Calculated properties

4H-SiC, defect pair of a chlorine atom occupying a carbon lattice site and a fluorine interstitial, 4H polytype, charge -1, spin 1/2, on the hexagonal site of C, about C1 symmetry, nucleus: Si with 3 C at 1.83 to 1.84 Å, 1 Cl at 2.53 Å and 2 Si at 2.64 Å, with the most spin; DD-PBE0 on HSE06 geometries (remark: the isotropic part lacks core polarization); ²⁹Si Fermi contact term: -78.2 MHz; ²⁹Si anisotropic HFCC A_aniso (A∥ = A_iso + 2A_aniso): -44.3 MHz